Calculated properties

CCSD(T)//ωB97X-D3(BJ) predicts that the gas-phase bond fission of SiH2Cl2 yielding SiHCl2 + H (remark: not checked against measurements) has a bond dissociation energy at 0 K of 3.91 eV. optB88-vdW//rev-vdW-DF2 gives cyclo[C(C(CH3)2)CH(O)CHC(CH2)CHCH]* + O* → cyclo[C(C(CH2)(CH3))CH(O)CHC(CH2)CHCH]* + OH* on Ru(0001) (remark: not checked against measurements) a reaction energy (each species adsorbed separately) of 0.05 eV. LC-ωPBE-D3(BJ)/SMD//B3LYP-D4 predicts that the aqueous cleavage of the Zn-O bond of Zn(OH)(H2O)2-OIn(OH)2(H2O) (a cluster model of an oxide of In, Ga, Zn or Sn, such as IGZO or ITO) by HF2⁻ (3 further explicit waters, etchant at 1 mol/L, a path on which the metal first binds the new group) (remark: this method missed its lab check; the change with temperature is unreliable; the metal has fewer neighbors than in many solids, so may react far more easily than its film; the metal may hold too few waters; ωB97M-V's barriers on metals are below measured ones; forms with a further bridge, which can be much lower, were left out) has a log10 of the Eyring rate per bond in s⁻¹ (80 °C, 1 mol/L of etchant) of 7.2. ωB97M-V//ωB97X-D3(BJ) gives the gas-phase conversion of AlF3 to Al(SiCl3)F2 via silylation by SiHCl3 with release of HF (remark: not checked against measurements; the saddle lies below the separated products) an activation enthalpy at 298 K (from separated reactants, singlet path) of 167.8 kJ/mol. PBEsol ΔSCF on r2SCAN+rVV10 geometries gives a surface Ga atom (bonded to 3 O, and to N of the adsorbate; 1.9 Å below the adsorbate-free surface's top heavy atom) beside intact adsorbed Ta(NMe2)5 on bare amorphous InGaZnO4 (coverage 0.86 per nm²) (remark: its lab check passed, but had no case like this; one small patch, and a learned potential made the glass; partly dissociated, with a bond stretched by over 18%; its calibration, in a metal, may not carry over; at best metastable, as a reacted form is lower; a bond of the surface opens) a core-level Ga 2p3/2 binding energy (from the vacuum level of the adsorbate-free surface, calibrated to one measured line) of 1122.58 eV. LAK ΔSCF on r2SCAN geometries gives an O atom (of a hydroxyl; neighbours Ga at 1.95 Å (which has 4 O), Zn at 2.02 Å (4 O), Zn at 2.25 Å (5 O); H at 0.979 Å; 0.98 Å from the defect) at interstitial H (charge -1; as a hydroxyl; nearest metals Ga at 2.3 Å, Zn at 2.5 Å, Zn at 2.5 Å, Zn at 2.5 Å and Ga at 2.6 Å) in amorphous indium gallium zinc oxide with an atomic ratio of In:Ga:Zn = 4:2:3 (remark: a learned potential made the glass; it may ionize in a larger cell; metals trap two of the electrons, and in HSE06 such forms are almost never as stable as charge +1; without the cell's charged background, about 0.2 eV higher per unit of positive charge) a core-level O 1s binding-energy shift (relative to its element's mean in the defect-free film) of 2.00 eV. ωB97X-D3(BJ) predicts that gaseous CF⁻ (triplet, anion of: carbon monofluoride) has a Hirshfeld charge on the C atom of -0.74 e, a Hirshfeld charge on the F atom of -0.26 e, a Hirshfeld spin population on the C atom of 1.79 and a Hirshfeld spin population on the F atom of 0.21. transition-state theory on r2SCAN+rVV10 gives the reaction Ru(EtCp)2 → C14H17Ru* + H* (by C-H scission, on the surface's metal atoms; Ru(EtCp)2 = bis(ethylcyclopentadienyl)ruthenium) at a full inhibitor layer of butylphosphonic acid (bound by BuPO3H2 → PC4H10O3* + ½ H2; 5.6 per nm²) on clean TiN(100) (surface cell area 1.78 nm², p = 10 Pa) (remark: not checked against measurements; a surface atom is drawn up, over an unknown barrier; from a constrained structure, not a true saddle; its electronic state is in doubt; with estimated vibrations) a log10 of the prefactor of the reaction from the adsorbed state in s⁻¹ (250 °C) of 13.5 and a log10 of the rate constant of the reaction from the adsorbed state in s⁻¹ (250 °C) of -79.8. r2SCAN+rVV10//rev-vdW-DF2 gives the reaction Ru(Me-amd)(CO)2* → Ru(Me-amd)(CO)* + CO* on Al-terminated RuAl(100) (Me-amd: N,N'-dimethylacetamidinate) (remark: the same calculation in rev-vdW-DF2 missed its lab check; the saddle has no imaginary mode on a rigid slab; the barrier may be too low, as DFT didn't follow the whole path) an activation barrier from the adsorbed reactant of 1.78 eV. r2SCAN+rVV10 predicts that the etch step (*Si)2(*SiH)Si(OH) + HCl(g) → (*Si)2(*SiH)SiCl + H2O(g) (HCl replacing OH) on Si(100)-(2×1) with one OH and one H on each dimer, all OH on the same side of the dimer row (surface area of 1.18 nm² per cell) (remark: not checked against measurements) has an adsorption energy before reaction (negative if bound) of -0.52 eV, a reaction energy (from the separated reactants to the separated products) of -0.19 eV, a reaction energy (from the separated reactants to the adsorbed products, before desorption) of -0.67 eV and a desorption energy of the gaseous product of 0.48 eV. PBEsol ΔSCF on r2SCAN+rVV10 geometries predicts that a surface Al atom (bonded to 3 O, and to C of the adsorbate; 0.8 Å below the adsorbate-free surface's top heavy atom) beside intact adsorbed CF2 on amorphous Al2O3 with 7.2 OH per nm² (coverage 0.90 per nm²) (remark: its lab check passed, but had no case like this; one small patch, and a learned potential made the glass; the surface is metastable, as it has a lower form; at best metastable, as a reacted form is lower; a bond of the surface opens) has a core-level Al 2p3/2 binding-energy shift (relative to the substrate's own line) of -0.35 eV. PBE0-D3(BJ)//ωB97X-D3(BJ) gives gaseous TaH2Cl (name: chlorodihydridotantalum) (remark: not checked against measurements) a vertical ionization energy of 8.09 eV, an adiabatic ionization energy of 7.76 eV and a vertical electron affinity of 0.99 eV.